| Compound | Space group | System | Method | Remark | Result |
|---|---|---|---|---|---|
| Ga1 Mo1 Ti2 | #123 | in the Ti2MoAl lattice | WC | - | N(E) within ~0.2 eV of E_F 0.674 states/eV per atom; mean Fermi speed 3.538 10⁵ m/s |
| hcp Ga | P63/mmc | - | WC | - | N(E) within ~0.2 eV of E_F 0.389 states/eV per atom; mean Fermi speed 15.80 10⁵ m/s |
| Hf1 In1 Zn1 | #129 | - | r2SCAN meta-GGA | - | N(E) within ~0.2 eV of E_F 0.499 states/eV per atom; ħω_p (directional average) 4.455 eV; Drude ħω_p (ab-plane component) 4.764 eV; ħω_p,c 3.763 eV; product of resistivity and electron mean free path, averaged over directions 15.68 10⁻¹⁶ Ω m²; basal-plane resistivity scaling figure of merit (ρ_0λ) 14.06 10⁻¹⁶ Ω m² |
| Cr3 Ti1 W2 | #38 | - | HSE06 hybrid DFT | - | N(E) within ~0.2 eV of E_F 0.403 states/eV per atom |
| Ag2 Al5 | #12 | - | HSE06 hybrid DFT | - | N(E) within ~0.2 eV of E_F 0.283 states/eV per atom |
| Ag1 Ni4 Zr1 | #216 | biaxially strained by +1.2% in the (001) plane | HSE06 hybrid DFT | - | N(E) within ~0.2 eV of E_F 0.396 states/eV per atom |
| Mo1 N4 Ti1 Zr2 | #139 | - | DFT (PBEsol) | - | N(E) within ~0.2 eV of E_F 0.588 states/eV per atom; VRH shear modulus G 147.9 GPa; Hill Young's modulus E_H 379.6 GPa; elastic modulus C11 580.6 GPa; elastic modulus C12 162.1 GPa; elastic modulus C13 126.0 GPa |
| La3 Ru1 Zn2 | #123 | biaxially strained by -1.6% in the (001) plane | HISS | - | N(E) within ~0.2 eV of E_F 0.783 states/eV per atom; strain energy 3.076 meV/atom; mean in-plane stress σ_∥ (positive = tensile) -1.362 GPa |
| Nb4Cu | Fmmm | on the lattice of Nb4Au | r2SCAN meta-GGA | - | N(E) within ~0.2 eV of E_F 0.944 states/eV per atom |
| C1 Ta2 Te2 | #166 | - | HSE03 | - | N(E) within ~0.2 eV of E_F 0.192 states/eV per atom |
| In3 Rh1 Sc3 Si2 | #189 | - | BEEF-vdW | doubtful | N(E) within ~0.2 eV of E_F 0.371 states/eV per atom |
| Al3 Ga1 N3 Sb1 | #156 | - | rVV10 | - | N(E) within ~0.2 eV of E_F 0.150 states/eV per atom; elastic modulus C11 226.0 GPa; elastic modulus C12 86.68 GPa; elastic modulus C13 15.86 GPa; elastic modulus C33 70.65 GPa; elastic modulus C44 -15.18 GPa |
| Cu2 In1 | #227 | - | HSE06 hybrid DFT | - | N(E) within ~0.2 eV of E_F 0.178 states/eV per atom |
| Si2 V1 W2 | #127 | - | HSE06 hybrid DFT | - | N(E) within ~0.2 eV of E_F 0.427 states/eV per atom |
| Au1 Ga1 Ni2 | #123 | biaxially strained by +2.4% in the (001) plane | r2SCAN+rVV10 | - | N(E) within ~0.2 eV of E_F 0.360 states/eV per atom; mean Fermi speed 2.852 10⁵ m/s; strain energy 7.518 meV/atom; mean in-plane stress σ_∥ (positive = tensile) 3.678 GPa |
| Al1 Fe1 Mn1 W1 | #216 | biaxially strained by +2% in the (001) plane | BEEF-vdW | - | N(E) within ~0.2 eV of E_F 0.228 states/eV per atom; mean Fermi speed 2.033 10⁵ m/s; strain energy 14.08 meV/atom; mean in-plane stress σ_∥ (positive = tensile) 8.834 GPa |